compound	symmetry	theory	max. atomic moment [μ_B]	μ_0M [T]	energy advantage of parallel spin alignment over the best alternative arrangement [meV per magnetic atom]
monoclinic CrNaH4	P21	r2SCAN	2.15	0.00	-32
orthorhombic copper manganite	Imma	r2SCAN+rVV10	3.82	1.11	6